Computed values

derived from the RPA on a second structure type (on r2SCAN's orbitals) run on hexagonal LiI [P6_3mc] finished: abs(ΔE_RPA) relative to the B1 phase = 16 meV/atom